Calculations on ZnCdCo4O8 in #216 with DFT-PBEsol yield a harmonic mean of the directional hole effective masses of 3.775 m₀. Calculations on Li4SiO4 in #63 (on the lattice of Li4GeO4) with vdW-DF-cx (remark: doubtful) yield a harmonic mean of the directional hole effective masses of 2.916 m₀.